According to r²SCAN, Y/Nb co-substituted Pca2₁ HfO<sub>2</sub> (Y on 6.25% of cation sites, Nb on 6.25% of cation sites) ((001) film, ε<sub>xx</sub> = ε<sub>yy</sub> = +2%, single SQS cell (Hf<sub>28</sub>Y<sub>2</sub>Nb<sub>2</sub>O<sub>64</sub>), lowest unconstrained switching pathway found, 32 f.u. switched) (remark: not checked against measurements; the path passes a structure below both polar states; its saddle is one of uniform reversal) has an energy barrier for polarization reversal of 3.8 meV per formula unit.